{"compound": "rhombohedral ZnSiCS", "space_group": "No. 160", "system": "P_C defect, substitution level 1/7", "method": "DFT (PBE)", "density of states within about 0.4 eV of the Fermi level [states/eV per atom]": 0.229}
{"compound": "trigonal WTaS4", "space_group": "No. 164", "system": "Nb_Ta defect, substitution level 1/6", "method": "PBE+D3(BJ)", "remark": "doubtful", "density of states within about 0.4 eV of the Fermi level [states/eV per atom]": 0.324}
{"compound": "orthorhombic ordered Sn0.5Si1.5GeC", "space_group": "No. 25", "method": "DFT-LDA", "density of states within about 0.4 eV of the Fermi level [states/eV per atom]": 0.243}
{"compound": "PbGa2GeTe2", "space_group": "C2/m", "method": "DFT-LDA", "density of states within about 0.4 eV of the Fermi level [states/eV per atom]": 0.106}
{"compound": "Cu2Sb", "space_group": "P4/nmm", "system": "Ge substituting for Sb, 1 in 8", "method": "DFT-LDA", "density of states within about 0.4 eV of the Fermi level [states/eV per atom]": 0.300}
{"compound": "C11b niobium disilicide", "system": "neutral Va_Nb defect, 27-atom simulation cell", "method": "DFT (PBEsol)", "density of states within about 0.4 eV of the Fermi level [states/eV per atom]": 0.450}
{"compound": "6R-CaSi2", "space_group": "R-3m", "system": "Sc substituting for Ca, 25% Sc", "method": "SCAN", "density of states within about 0.4 eV of the Fermi level [states/eV per atom]": 0.238}
{"compound": "monoclinic Sn2Si4C5Ge", "space_group": "No. 8", "method": "LAK", "density of states within about 0.4 eV of the Fermi level [states/eV per atom]": 0.093}